First-principles data

| Compound | Symmetry | System | Method | Result |
|---|---|---|---|---|
| Ta2NbSi2 | P4/mbm | (100) surface, 10.0 Å film | DFT-PBEsol | work function Φ 4.54 eV |
| SrNi2Al9 | P6/mmm | Cu substituting for Ni, 1 in 12 | r2SCAN+rVV10 | substitutional energy 1.62 eV |